First-principles data

We ran HSEsol+SOC on the (100) surface of La3B2N4 [Immm] (3.6 Å film) and found that its computed electronic band gap is 0.0 eV.